DFT results

scandium zirconium nickel silicide (Sc₂Zr₂Ni₄Si₇) (I4/mmm) | DFT-PBE | unit-cell parameter a: 12.99 Å | cell length c: 5.100 Å
PbSbS₂Br (C2/m), -1% uniaxial strain along [100] | DFT-PBEsol | unit-cell parameter a: 13.56 Å | b-axis length: 3.990 Å | cell length c: 10.16 Å | D_calc: 5.718 g/cm³ | average nearest-neighbor distance ⟨dNN⟩: 2.718 Å | shortest Pb nearest-neighbour distance: 2.891 Å